Simulation summary

[r2SCAN+rVV10] K2CuNbS4 (Fddd, No. 70), (011) surface plane, K termination above S, from the bulk band edges: ionization potential = 4.34 eV
[HSE06 hybrid DFT] Ni3Mo2O8(TeO3) (C2/m), (11-1) surface, ending in O over O and O, from the bulk band edges: ionization potential = 8.02 eV
[r2SCAN meta-GGA] A-site-ordered perovskite CaCu3Ru4O12, (100) surface plane, 2 O termination above 2 O and 4 Ru and, on the other side, CaCu3O4 termination above 2 O: average surface energy = 1.46 J m⁻², average tensile surface stress (τ_11 + τ_22)/2 = 0.5 N/m
[HSE06 hybrid DFT] InAlSb2 (R3m), Sb vacancy, site 3a at 0 0 0.62 (remark: further charges may be stable): E(+/0) - E_VBM = 0.36 eV, E_CBM - E(+/0) = 0.80 eV, E(0/-) - E_VBM = 0.51 eV, E_CBM - E(0/-) = 0.65 eV, E(-/3-) - E_VBM = 1.10 eV, E_CBM - E(-/3-) = 0.06 eV
[HSE06 hybrid DFT] Pr4Ga2O9 (P21/c, No. 14), Si(Ga) center, reduced coordinates (0.28, 0.69, 0.87), position 4e (remark: 4f levels left out): E(+/-) - E_VBM = 4.41 eV, E_CBM - E(+/-) = 0.74 eV
[r2SCAN meta-GGA] BaGa2O4 (Cmc21, No. 36), (110) surface plane, GaO2 termination above Ba, from the bulk band edges: ionization potential = 7.16 eV
[r2SCAN with HSE06 band edges] Li8TaNb7O24 (R3, No. 146), Va(Ta) center, at the defect's most favorable μ limit (remark: further charges may be stable): defect formation energy at the valence band maximum (q = -3) = 14.47 eV, defect formation energy at the valence band maximum (q = -4) = 16.38 eV, defect formation energy at the valence band maximum (q = -5) = 18.36 eV
[r2SCAN meta-GGA] NdCu2Ge2 (I4/mmm, No. 139), neutral Va(Nd) center, Nd-rich regime: formation enthalpy = 4.54 eV